DFT (r2SCAN) predicts that cubic Rh7Cr (space group Fm-3m) has a mean Bader charge (Cr) of 1.04 e and a mean Bader charge (Rh) of -0.15 e.
DFT (r2SCAN) gives rhombohedral AlGa2Pd4Sr (space group R-3m) a mean Bader charge (Sr) of 1.39 e, a mean Bader charge (Pd) of -1.01 e, a mean Bader charge (Ga) of 0.36 e and a mean Bader charge (Al) of 1.94 e.